First-principles data

LDA run on Li2TeI6, sheet finished: theoretical widest band gap in the vicinity of the Fermi level = 2.073 eV, theoretical energy gap between occupied and unoccupied states = 2.073 eV